DFT results

Task: estimate the DD-r2SCAN result for antisite oxygen on the nitrogen sublattice in sinoite (Si2N2O) (net spin 1 μB at charge 0 and 0 μB at charge -1, in a metastable form at charge -1) (remark: one charge is never the lowest (negative U); such values missed their lab check).
Answer: vertical emission energy for radiative capture of an electron by the defect in charge state 0 0.98 eV, vertical optical ionization energy, electron to the conduction band, initial charge state -1 4.04 eV, classical (Franck-Condon) emission energy for radiative hole capture at charge -1 4.01 eV and optical ionization energy (vertical) for hole detrapping from charge 0 7.07 eV

Task: estimate the DD-r2SCAN result for arsenic replacing oxygen in α-Al2O3 (net spin 1 μB at charge 0 and 0 μB at charge -1) (remark: such values missed their lab check).
Answer: vertical emission energy for radiative capture of an electron by the defect in charge state 0 3.19 eV, vertical optical ionization energy, electron to the conduction band, initial charge state -1 5.64 eV, classical (Franck-Condon) emission energy for radiative hole capture at charge -1 4.51 eV and optical ionization energy (vertical) for hole detrapping from charge 0 6.96 eV

Q: What does r²SCAN give for the carbon–lanthanum complex (C_O–La_Hf) in monoclinic HfO2 (on the O site with 3 Hf neighbours at a mean 2.08 Å, net spin 1 μB at charge +2 and 2 μB at charge +1, in a metastable form at charge +2) (remark: it has rearranged away from the named sites; one charge is never the lowest (negative U); the host also self-traps holes; such energies were too low in their lab check)?
A: The classical (Franck-Condon) emission energy for radiative hole capture at charge +1 is 0.36 eV and the optical ionization energy (vertical) for hole detrapping from charge +2 is 3.00 eV.

Task: estimate the HISS result for the hydrogen interstitial in ZrSiO4 (space group I41/amd) (net spin 1 μB at charge 0 and 0 μB at charge -1, in a metastable form at charge 0) (remark: one charge is never the lowest (negative U); such values missed their lab check).
Answer: vertical emission energy for radiative capture of an electron by the defect in charge state 0 0.58 eV, vertical optical ionization energy, electron to the conduction band, initial charge state -1 5.58 eV, classical (Franck-Condon) emission energy for radiative hole capture at charge -1 1.83 eV and optical ionization energy (vertical) for hole detrapping from charge 0 6.83 eV